Computed values

At the r2SCAN meta-GGA level, Hf2O3(CO3) (P321) shows a B_0 of 96 GPa.

According to r²SCAN+U, Mo₅VFe₄Na₉O₂₈ (R3m) has a B_0 of 72 GPa.

At the r²SCAN+rVV10 level, Rb₂HgP (rubidium mercury phosphide) (R-3m) shows a B_0 of 18 GPa.

According to r2SCAN meta-GGA, Cu₇MgRh₆O₁₄ (copper magnesium rhodium oxide) (P-1) has a B_0 of 173 GPa.

According to r2SCAN meta-GGA, ScCo₂ intermetallic (Fd-3m) (no spin) has a B_0 of 177 GPa.

At the r2SCAN meta-GGA level, U₄Co₃Ni intermetallic (P-4m2) shows a B_0 of 180 GPa.

According to r2SCAN meta-GGA, TiVN₂ (titanium vanadium nitride) (P4/mmm) has a B_0 of 283 GPa.

At the r2SCAN meta-GGA level, Hf₂V₃FeC₂ (hafnium vanadium iron carbide) (P4mm) shows a B_0 of 182 GPa.

According to r2SCAN meta-GGA, Sc₂Pd₄GaGe (scandium palladium gallium germanide) (P4/mmm) has a B_0 of 143 GPa.

According to r²SCAN+rVV10, In₂GeSe (I-42d) has a B_0 of 51 GPa.

According to r2SCAN meta-GGA, ZrMnFe (Cmcm) has a B_0 of 105 GPa.

According to r2SCAN meta-GGA, Cs2TlGaO4 (I-4) has a B_0 of 55 GPa.

According to r2SCAN meta-GGA, CoRhGe (cobalt rhodium germanide) (Pnma) has a B_0 of 188 GPa.

At the r²SCAN+rVV10 level, RbNaMn₂P₂ (rubidium sodium manganese phosphide) (P4/nmm) shows a B_0 of 33 GPa.

According to r2SCAN meta-GGA, Co₄Ni intermetallic (P2₁3) has a B_0 of 211 GPa.

According to r2SCAN meta-GGA, MgMn₇ intermetallic (Im-3m) has a B_0 of 73 GPa.